Simulation summary

Calculations on an O atom (bonded to 1 In and 2 Ga at 1.81 to 2.14 Å) in InGaZnO4 (amorphous, low density, 5.53 g/cm³) (defect-free quenched configuration #1) with r2SCAN meta-GGA (remark: such values missed their lab check; a learned potential made the glass) yield a quadrupole coupling C_Q of ¹⁷O of 4.49 MHz and a field-gradient asymmetry η of 0.43.